{"compound": "the aqueous cleavage of the In-O bond of In(OH)2(H2O)-OZn(OH)(H2O)2 (a cluster model of an oxide of In, Ga, Zn or Sn, such as IGZO or ITO) by HF", "system": "3 further explicit waters, etchant at 1 mol/L, a path on which the metal first binds the new group", "method": "ωB97M-V/SMD//B3LYP-D4", "remark": "this method missed its lab check; the metal has fewer neighbors than in many solids, so may react far more easily than its film; the metal may hold too few waters; ωB97M-V's barriers on metals are below measured ones; forms with a further bridge, which can be much lower, were left out", "in vacuo electronic energy contribution to the free energy of activation at 25 °C [kJ/mol]": 20.1, "continuum solvation contribution to the Gibbs energy of activation at 25 °C [kJ/mol]": 23.1, "contribution of the zero-point energy change to the free energy of activation at 25 °C [kJ/mol]": -2.5, "thermal enthalpy contribution to ΔG‡ at 25 °C [kJ/mol]": -1.9, "entropy term (-TΔS) of the free energy barrier at 25 °C [kJ/mol]": 3.4}
{"compound": "otherwise H-passivated Ge(001)-2×1 surface", "system": "reaction Si2H6(g) → SiH3* + SiH3* (dissociative adsorption) at the two atoms of one dimer (bare Ge and bare Ge), slab model with a 2.56 nm² lateral cell", "method": "HSE06-D3(BJ)//r2SCAN+rVV10 with a ωB97M-V cluster correction", "remark": "r2SCAN+rVV10 missed its lab check on barriers", "activation energy from the adsorbed state [eV]": 0.34, "transition-state energy relative to the separated reactants [eV]": -0.20, "Ea,rev [eV]": 2.08, "overall activation energy, largest rise from any state to a later one [eV]": 0.34}
{"compound": "p(2×2)-O/Ir(111) (0.25 ML, fcc hollow)", "system": "C atom (bonded to 2 H and 2 C; 4.1 Å above the adsorbate-free surface's top heavy atom) of intact adsorbed Ru(EtCp)2, surface coverage 0.98 nm⁻²", "method": "r2SCAN ΔSCF on r2SCAN+rVV10 geometries", "remark": "its lab check passed, but had no case like this; partly dissociated, with a bond stretched by over 18%; the hole is probably overscreened in this small cell; a charge-transfer final state, so the main line may lie higher", "C 1s core-level binding energy (CLBE, Fermi-level reference, aligned to one measured peak) [eV]": 285.84}
{"compound": "amorphous 5:1:3 indium-gallium-zinc oxide", "system": "Zn atom (bonded to 3 O; 3.01 Å from the defect) at interstitial H (charge +1; as a hydroxyl; nearest metals Zn at 2.3 Å, In at 2.6 Å, In at 2.7 Å, In at 2.7 Å and Zn at 3.0 Å)", "method": "HSE06 on r2SCAN geometries", "remark": "such values missed their lab check; a learned potential made the glass", "⁶⁷Zn quadrupolar coupling constant C_Q [MHz]": 55.2}